Within r2SCAN+rVV10, K2Ge3As3 [Pnnm] is found to have an electron effective mass along c of 0.62 mₑ, an effective electron mass in the a direction of 2.4 mₑ and an electron mass parallel to the b-axis of 2.6 mₑ.
Ga2Si2O7 [#14] was studied in r2SCAN, where its electron mass 9° off the ab-plane normal equals 0.39 mₑ, its electron mass parallel to the b-axis equals 0.40 mₑ and its electron effective mass at 9° from the a axis equals 0.45 mₑ.
K5Cl4F [#139] was studied in r2SCAN+rVV10, where its electron eff. mass (ab plane) equals 0.53 mₑ and its electron effective mass along c equals 0.89 mₑ.
Within r2SCAN+rVV10, BaPaBr6 [#12] is found to have an electron effective mass me* at 3° to [101] of 4.3 mₑ, an electron effective mass along [10−1] of 13 mₑ and an electron mass parallel to the b-axis of 31 mₑ.
InTa(PO4)2 [#12] was studied in r2SCAN, where its electron mass parallel to the b-axis equals 0.69 mₑ, its electron effective mass at 15° from the a axis equals 3.6 mₑ and its electron mass 15° off the ab-plane normal equals 6.0 mₑ.
Within r2SCAN+rVV10, Ba5PtSe4 [#139] is found to have an electron eff. mass (ab plane) of 0.23 mₑ.
Within r2SCAN+rVV10, Mg4SnSe6 [Cc] is found to have an electron mass parallel to the b-axis of 0.28 mₑ, an electron mass 3° off the ab-plane normal of 0.30 mₑ and an electron effective mass at 3° from the a axis of 0.37 mₑ.
Within r2SCAN+U, CaCo2F6 [P-31m] is found to have an electron effective mass along c of 41 mₑ.